## ErIn2Ni9 in P4/mbm
r2SCAN results
net magnetisation without the 4f contribution: 0.00 μB per formula unit